First-principles data

Compound & Space group & Method & Remark & Energy relative to the P4/nmm structure [meV/atom] \\
\hline
NiCo & Pm-3m, #221 & SCAN & doubtful: it includes the strain energy of another functional's geometry & 67.21 \\
SnTe3 & Cmcm, #63 & HSE06 & doubtful: it includes the strain energy of another functional's geometry & 3.46 \\
PbO & P63mc, #186 & rev-vdW-DF2 & - & 171.9 \\
Zr2Si & P-62m, #189 & LDA (VWN) & doubtful: it includes the strain energy of another functional's geometry & -36.72 \\